When the band of the symmetric C-H stretch of CH3 bonded to Al (one mode per cell) at the reacting site before the step Cl* + AlMe2* → AlMe2Cl (earlier: AlMe2Cl monomer dissociates at its bond to Cl) on Rh(111) with no preadsorbed species (cell area 1.0 nm²) is calculated with r²SCAN+rVV10 (remark: not checked against measurements), the infrared intensity (per cell, field normal to the surface) is 3.8 km/mol.

When C$_{2}$H$_{6}$ on alpha-cristobalite SiO$_{2}$(101) bearing 4.9 surface F per nm² (molecularly adsorbed at 0.61 per nm²) is calculated with r²SCAN+rVV10 (remark: not checked against measurements), the adsorption energy (negative if bound) is -0.24 eV.

When antipolar orthorhombic Pbca Hf$_{0.5}$Zr$_{0.5}$O$_{2}$ with a calcium cation fraction of 6.25% and a compensating oxygen-vacancy concentration of 3.12% of O sites (lattice-matched to the polar phase's (111) plane under -2% biaxial strain, own minimum-energy orientation, cation disorder from a single Hf$_{15}$Zr$_{15}$Ca$_{2}$O$_{62}$ SQS) is calculated with r²SCAN+rVV10, the mean Bader charge of Ca is 1.59 e, the mean Bader charge of Hf is 2.72 e, the mean Bader charge of Zr is 2.68 e and the mean Bader charge of O is -1.36 e.

When the reaction Ru(C6H6)(chd)* → Ru(C6H6)* + chd* on Ru(10-15) precovered with 5.9 NH per nm² (1.69 nm² cell, chd: 1,3-cyclohexadiene) is calculated with harmonic transition-state theory on optB88-vdW//rev-vdW-DF2 (remark: the same calculation in rev-vdW-DF2 missed its lab check on clean surfaces' barriers; the barrier may be far too high, as the path may not begin at the reactant's lowest pose; the layer rearranges into a higher form than its reference, and a lower one may exist; the search may have missed a lower arrangement of the layer; DFT didn't follow the whole path; may be too fast, as any rise to the separated fragments isn't counted), the log10 of the reaction probability per collision from the gas (300 °C, if the layer doesn't block it) is 0.0.

We ran detailed balance with unit sticking on rev-vdW-DF2 on Al(Me-amd)(CH$_{3}$)$_{2}$ on the Al-terminated NiAl(100) surface (Me-amd: N,N'-dimethylacetamidinate) (remark: this method missed its lab check on binding energies; some starts fell apart, so it may be short-lived) and found that its log10 of the desorption rate constant in s⁻¹ (200 °C) is -10.3, its log10 of the desorption rate constant in s⁻¹ (300 °C) is -4.7 and its log10 of the desorption rate constant in s⁻¹ (400 °C) is -0.7.

When a C atom (bonded to 3 H and Al; one of 2 alike) of intact adsorbed AlMe2Cl on (0001)-oriented β-Si$_{3}$N$_{4}$ with 6.0 F per nm² and 6.0 NH per nm² (surface coverage 0.67 nm⁻²) is calculated with r²SCAN on r²SCAN+rVV10 geometries, the Bader charge of C (ground state) is -0.76 e, the Bader charge of C (with the core hole, counting its charge) is -1.37 e, the adsorbate's gain of Bader electrons with the core hole (which overstates the charge transfer) is 0.05 and the range of the initial-state C 1s shifts over the like atoms (highest less lowest) is 0.06 eV.

We ran HSE06 on r²SCAN geometries on an O atom (bonded to 1 In and 2 Ga; 3.08 Å from the defect) at an O vacancy (charge +2; the missing O was bonded to 1 In and 2 Ga; nearest metals Ga at 2.1 Å, In at 2.3 Å, Ga at 3.1 Å, Ga at 3.5 Å and In at 3.6 Å) in amorphous In-Ga-O with In:Ga = 1:5 (remark: such values missed their lab check; a learned potential made the glass) and found that its quadrupole coupling C_Q of ¹⁷O is 6.19 MHz.

We ran ωB97M-V/SMD//B3LYP-D4 with 12 explicit outer waters on aqueous [Pt(C2H7NO)2]²⁺ (square planar, singlet, ligand bound by 2 alcohol OH and 2 amine N, protonated at coordinated alcohol O ×2; ligand, in any protonation state: ethanolamine) and found that its total intrinsic atomic orbital charge on the outer waters is 0.42 e.

When GaAs(110) with one OH on each top Ga and one H on each top As, with adsorbed CF$_{2}$ (coverage 0.74 per nm², reacted: CHOF2 (with OH from the surface, on Ga)) is calculated with ωB97M-V//r²SCAN+rVV10 (remark: not checked against measurements; the surface is metastable, as it has a lower form; other products may be lower), the reactive adsorption energy from the gas (negative if exothermic) is -2.19 eV.

We ran DFT (LDA) on a bilayer of GaSe-type GaInSe2 (Se-Ga-In-Se from the bottom) on GaSe-type GaInSe2 (Se-In-Ga-Se from the bottom) in AbbA AccA stacking (stacking listed bottom to top, anions in uppercase) (remark: not checked against measurements) and found that its energy relative to AbbA BaaB stacking is 68.16 meV per unit cell and its interlayer spacing between the facing atomic planes is 3.824 Å.

We ran HSE06 on r²SCAN geometries on an O atom (bonded to 1 In and 3 Zn; 2.74 Å from the defect) at interstitial H (charge -1; as a hydroxyl; nearest metals Zn at 2.3 Å, Zn at 2.4 Å, In at 2.8 Å, Zn at 3.0 Å and In at 3.0 Å) in amorphous In-Zn-O with In:Zn = 1:2 (remark: such values missed their lab check; a learned potential made the glass; it may ionize in a larger cell; metals trap two of the electrons, and in HSE06 such forms are almost never as stable as charge +1) and found that its quadrupole coupling C_Q of ¹⁷O is 2.88 MHz.

When Si–O bond cleavage in Si(OSiH$_{3}$)F$_{2}$-OSiH$_{3}$ (a cluster model of SiO$_{2}$) by OH⁻ in aqueous solution (associative attack at 1 molar etchant, with 2 more water molecules included explicitly) is calculated with DLPNO-CCSD(T)/CBS//B3LYP-D4 plus ωB97M-V/SMD solvation (remark: this method missed its lab check), the Gibbs energy barrier at 25 °C (largest rise from the reactants or any minimum reached first) is 62.0 kJ/mol and the log10 of the Eyring rate per bond in s⁻¹ (25 °C, 1 mol/L of etchant) is 1.9.

When the reaction AlH2(dmap)* → AlH(dmap)* + H* on Al/Cu-terminated η2-CuAl(001) (axes b < c < a) (dmap: 1-dimethylamino-2-propoxide) is calculated with RPBE//rev-vdW-DF2, the activation barrier from the adsorbed reactant is 0.73 eV and the energy of the transition state relative to the gas-phase reactant is -0.70 eV.

We ran DFT (r2SCAN) on a •N≡Ga3 dangling bond with an added F, near the interface of SiO$_{2}$ on polar-face Al$_{0.25}$Ga$_{0.75}$N (1.1 Å inside Al$_{0.25}$Ga$_{0.75}$N from interface 2, SiO$_{2}$/Al$_{0.25}$Ga$_{0.75}$N on the (000$\bar{1}$) N face) (remark: one site in one model; the site was built around H, so may be tight; a lower structure may be missing; a nearby site is lower; a lower state of another sort isn't counted; not checked against measurements) and found that its binding energy (positive if bound) relative to interstitial F 4.8 Å into the Al0.25Ga0.75N (Fermi level at the VBM of Al0.25Ga0.75N) is 1.79 eV.

We ran RPBE at r²SCAN's lattice on a pair made of hydrogen in an interstitial position and carbon substituting for arsenic in AlAs (aluminium arsenide) (charge -2, C2v symmetry, local vibrational mode: the highest of 14, an asymmetric Al-H-Al stretch) and found that its harmonic wavenumber (64-site cell, one k-point) is 1193 cm-1.

When a Zn atom (bonded to 4 O at 1.94 to 2.04 Å) in amorphous Ga-Zn-O with Ga:Zn = 2:1 (undefected host, quenched structure no. 4) is calculated with DFT (r2SCAN) (remark: such values missed their lab check; a learned potential made the glass), the quadrupole coupling C_Q of ⁶⁷Zn is -16.9 MHz and the field-gradient asymmetry η is 0.59.

We ran DD-PBE0 on HSE06 geometries on a pair made of nitrogen substituting for oxygen and fluorine substituting for oxygen in bixbyite yttrium sesquioxide (charge +1, spin 1/2, about C1 symmetry, nucleus: N with 4 Y at 2.31 to 2.48 Å, part of the defect and with the most spin) and found that its isotropic ¹⁴N hyperfine coupling a is 13.3 MHz, its axial ¹⁴N hyperfine coupling b (A∥ = a + 2b) is 36.0 MHz, its quadrupole coupling eQVzz/h of ¹⁴N is 6.52 MHz and its net spin on the atom (in its Voronoi cell) is 0.868 electrons.

When a surface O atom (bonded to 2 In, and to C of the adsorbate; 0.7 Å below the adsorbate-free surface's top heavy atom) beside intact adsorbed HCOOH on hydroxylated cubic bixbyite In$_{2}$O$_{3}$(111) (3.4 bridging OH/nm²) (surface coverage 0.56 nm⁻²) is calculated with r²SCAN ΔSCF on r²SCAN+rVV10 geometries (remark: at best metastable, as a reacted form is lower), the core-level O 1s binding energy (from the vacuum level of the adsorbate-free surface, calibrated to one measured line) is 535.27 eV, the core-level O 1s binding-energy shift (relative to the substrate's own line) is 1.40 eV, the initial-state part of the O 1s shift (relative to the substrate's own line) is 0.61 eV and the final-state (screening) part of the O 1s shift (relative to the substrate's own line) is 0.79 eV.

We ran hybrid DFT (HSE06) on a pair made of nitrogen substituting for oxygen and magnesium substituting for aluminum in corundum (aluminum(III) oxide) (q = -1, S = 1/2, approximately C1 symmetry) and found that its net spin on all the Al atoms is 0.01 electrons, its net spin on all the Mg atoms is 0.02 electrons, its net spin on all the N atoms is 0.84 electrons and its net spin on all the O atoms is 0.13 electrons.

We ran r²SCAN molecular dynamics on one impact of a neutral 25 eV Ar atom on amorphous InGaZnO$_{4}$ with no surface termination (normal incidence, impact line 0.86 Å from an O atom 2.0 Å below the top and 1.02 Å from a Zn atom 2.0 Å below the top, slab at 0 K) (remark: one trajectory, not a mean; a learned potential made the glass) and found that its kinetic energy of the atoms that stay (at the run's end, after 218 fs) is 8.28 eV, its gain in potential energy (at the run's end, after 218 fs) is 11.77 eV and its energy carried off by the damping that stands for the surrounding solid (at the run's end, after 218 fs) is 2.41 eV.

When an O atom (bonded to 3 In and 1 Zn; 3.10 Å from the defect) at an O vacancy holding one H (charge +1; as H on metal; the missing O was bonded to 3 In and 1 Zn; nearest metals Zn at 1.9 Å, In at 2.1 Å, In at 2.2 Å, In at 2.8 Å and Zn at 3.0 Å) in amorphous In-Ga-Zn oxide (In:Ga:Zn = 5:1:3) is calculated with DFT (r2SCAN) (remark: such values missed their lab check; a learned potential made the glass), the quadrupole coupling C_Q of ¹⁷O is 2.39 MHz and the field-gradient asymmetry η is 0.37.

We ran harmonic transition-state theory on RPBE//rev-vdW-DF2 on SiH$_{2}$OCH(CH$_{3}$)$_{2}$* dissociation to SiHOCH(CH$_{3}$)$_{2}$* and H* on C54-phase TiSi$_{2}$(131) with mixed Si/Ti termination (indexed with a < b < c) and found that its log10 of the forward rate constant in s⁻¹ (200 °C) is 6.2, its log10 of the forward rate constant in s⁻¹ (300 °C) is 7.5, its log10 of the forward rate constant in s⁻¹ (400 °C) is 8.4 and its log10 of the backward rate constant in s⁻¹ (300 °C, per site at unit coverages) is 7.8.

We ran DFT (r2SCAN) on an In atom (bonded to 5 O; 2.64 Å from the defect) at interstitial H (charge +1; as a hydroxyl; nearest metals In at 2.6 Å, In at 2.8 Å, In at 2.8 Å, Ga at 3.3 Å and In at 3.6 Å) in amorphous In-Ga-O with In:Ga = 2:1 (remark: not checked against measurements; a learned potential made the glass; without the cell's charged background, about 0.2 eV higher per unit of positive charge; with the core hole its sign may differ) and found that its initial-state In 1s binding-energy shift (relative to its element's mean in the defect-free film) is 0.22 eV and its initial-state In 1s binding-energy shift (relative to the same atom without the defect) is 0.08 eV.

When the Rh_Ir defect 3.5 Å beneath the Si-terminated (011) surface of IrSi (cell edges b₀ < a₀ < c₀) is calculated with RPBE on rescaled rev-vdW-DF2 geometries (remark: the same calculation in rev-vdW-DF2 missed its lab check on pure metals), the substitution energy (Rh taken from solid Rh, Ir returned to solid Ir) is -0.33 eV.

We ran LAK on r²SCAN geometries on an O atom (bonded to 2 Ga and 1 Zn; 2.85 Å from the defect) at interstitial H (charge -1; as a hydroxyl; nearest metals Zn at 2.4 Å, Ga at 2.4 Å, Zn at 2.5 Å, Zn at 2.6 Å and Ga at 2.6 Å) in amorphous In-Ga-Zn oxide (In:Ga:Zn = 1:3:6) (remark: such values missed their lab check; a learned potential made the glass; metals trap two of the electrons, and in HSE06 such forms are almost never as stable as charge +1; includes a lasting rearrangement of the glass; the sign means little, as η is near 1) and found that its quadrupole coupling C_Q of ¹⁷O is -4.01 MHz.

We ran LDA on r²SCAN+rVV10 geometries on a shorted capacitor of wurtzite Al0.67Sc0.33N (0001) between Ti-ended TiN(111) electrodes (8 cation planes thick, ordered alloy with zigzag chains of the rarer cation, rock-salt TiN strained to fit the film, single domain, with In in place of all the outermost cations at its top interface, at the bottom electrode) (remark: the same calculation in r2SCAN+rVV10 missed its lab check; the electrode is strained by up to 5.6%; an interface reacted; includes any change in the interface's bonding) and found that its change in the electron barrier on polarization switching (pointing away from the electrode minus toward it) is -0.99 eV.

We ran HSE06+D3(BJ)//r²SCAN+rVV10 on Bi_6 supported on non-terminated Ge(100) with a p(2×2) buckled-dimer structure (most stable cluster geometry obtained, surface reaction not included) (remark: the same calculation in r2SCAN+rVV10 missed its lab check; may include a change of the surface itself) and found that its binding energy per atom against isolated adatoms (positive if bound) is 0.70 eV.

When the aqueous oxidation of the Ge-Ge bond of GeH2(GeH3)-GeH3 (a cluster model of germanium) by HO2⁻ (4 further explicit waters, etchant at 1 mol/L, one-step oxidation) is calculated with ωB97M-V/C-PCM//B3LYP-D4 (remark: this method missed its lab check; the change with temperature is unreliable; probably too high, as this functional overestimates saddles with a long O-O bond; ωB97M-V's barriers for Ge and SiGe are far above those from measured etch rates), the log10 of the Eyring rate per bond in s⁻¹ (80 °C, 1 mol/L of etchant) is -5.3.

We ran hybrid DFT (HSE06) on ruthenium substituting for titanium in rhombohedral Pb$_{2}$ZrTiO$_{6}$ (lead zirconate titanate 50/50) [#160] (remark: less sure for a partly filled d or f shell; a charge may not be stable; the host's gap is unsure) and found that its transition level above valence band (+3/+2) is 0.04 eV and its transition level above valence band (+2/+1) is 0.15 eV.

When a pair made of a vacant oxygen site and lutetium substituting for hafnium in monoclinic hafnium(IV) oxide [#14] (charge 0, spin 1/2, on the O site with 3 Hf at a mean 2.08 Å, about C1 symmetry, nucleus: Hf with 6 O at 2.03 to 2.22 Å, with the most spin) is calculated with r²SCAN on HSE06 geometries (remark: hardly checked against measurements for such a metal; the orbital term is left out, and may be large; the isotropic part lacks core polarization), the isotropic ¹⁷⁷Hf hyperfine coupling a is 176 MHz and the axial ¹⁷⁷Hf hyperfine coupling b (A∥ = a + 2b) is 13.3 MHz.

When a recoiling Sb atom in Sb2Te3 (tetradymite structure, bonded to 6 Te, 140-atom cell at 0 K, at r2SCAN+rVV10's lattice, kicked about 3° off the line of one of its bonds, towards that neighbour, 3° from pointing at a bonded neighbour, 54° from the c axis, on a line that passes 0.1 Å from the Te atom 3.0 Å ahead, one trajectory after a recoil of 14.3 eV) is calculated with HSE06 on r²SCAN geometries (remark: not checked against measurements), the potential energy over the perfect crystal's (at the trajectory's highest frame) is 9.59 eV.

We ran DFT (r2SCAN) on an O atom (bonded to 2 In and 1 Ga; 2.95 Å from the defect) at an O vacancy holding one H (charge -1; as H on metal; the missing O was bonded to 2 In, 1 Ga and 1 Zn; nearest metals In at 1.8 Å, In at 2.2 Å, Ga at 2.4 Å, Zn at 2.8 Å and Zn at 3.4 Å) in amorphous In-Ga-Zn oxide (In:Ga:Zn = 2:1:3) (remark: such values missed their lab check; a learned potential made the glass; it may ionize in a larger cell; metals trap two of the electrons, and in HSE06 such forms are almost never as stable as charge +1; includes a lasting rearrangement of the glass; the sign means little, as η is near 1) and found that its quadrupole coupling C_Q of ¹⁷O is 4.74 MHz and its field-gradient asymmetry η is 0.92.